Calculated properties

With transition-state theory on optB88-vdW//r²SCAN+rVV10, we obtain for the reaction Ru(tmm)(CO)3 → Ru(tmm)(CO)2* + CO* (Ru(tmm)(CO)3 = tricarbonyl(trimethylenemethane)ruthenium) on bare Cu(110) slab (10 Pa gas pressure, 1.08 nm² cell) (remark: r2SCAN+rVV10 missed its lab check on sticking probabilities; a higher saddle may lie on the way; the adsorbed molecule has a nearly broken bond; the product can fall back, so it assumes a further step that takes 1 s; with estimated vibrations) a log10 of the net rate per site in s⁻¹, ignoring competing reactions (150 °C) of -7.1, a log10 of the net rate per site in s⁻¹, ignoring competing reactions (250 °C) of -5.5, a log10 of the net rate per site in s⁻¹, ignoring competing reactions (350 °C) of -4.5 and a log10 of the net rate per site in s⁻¹, ignoring competing reactions (450 °C) of -4.1.